Simulation summary

amorphous Si47B34P19 oxide by DFT (r2SCAN) (remark: a learned potential made the glass) -> dielectric constant κ (static) 3.92
Si0.78H0.22 glass (2.140 g/cc) by DFT (r2SCAN) (remark: a learned potential made the glass) -> dielectric constant κ (static) 12.0
S37.6As34Se28.4 glass by a learned potential -> density 3.473 g cm⁻³, number density 34.88 atoms/nm³, average coordination 2.338
Co53Ni24Zr18Al5 glass by DFT (r2SCAN) (remark: a learned potential made the glass) -> density 8.095 g cm⁻³, mean coordination number ⟨r⟩ 12.3, average bond distance 2.631 Å, formation energy per atom (E_form) -0.108 eV per atom